Simulation summary

Crystal	Symmetry	Functional	Average volume per atom [A^3/atom]
cubic Lu<sub>6</sub>Ni<sub>9</sub>Zn<sub>14</sub>	Fm-3m, cubic	r2SCAN	14.8